Computed values

## c-[C(CH$_2$CH$_3$)(SiH$_2$)CHCHCHCH] adsorbed on NiSi$_2$(111) with Si termination
rev-vdW-DF2 results
net Bader charge on the adsorbate: -0.87 e
work function change on adsorption (one adsorbate per 1.15 nm²): -0.52 eV
highest harmonic wavenumber of the adsorbate: 3093 cm-1

## ScAl$_7$N$_8$ (Cm), substitutional carbon impurity at the nitrogen site (CN), at the 4b lattice site of an ordered alloy, surrounded by 3 aluminum and 1 scandium atoms averaging 1.91 Å from the site
DD-RSH-CAM results
remark: an unsure finite-size correction; the carriers may be the host's own; a charge may not be stable; this method missed its lab check
transition level above valence band (+5/+4): 0.82 eV
transition level below conduction band (+5/+4): 5.19 eV